Computed values

According to HSE, the point defect Se_B in tetragonal B2 Fe1 W2 (space group P4/mbm) (1 in 12) (remark: doubtful: it includes the strain energy of another functional's geometry) has a substitution energy of 5.39 eV. At the HSE level, Mo substituting for P (site 2 of 2) in CaP2N4 (space group Cc) (1 in 8) shows a substitution energy of 2.61 eV.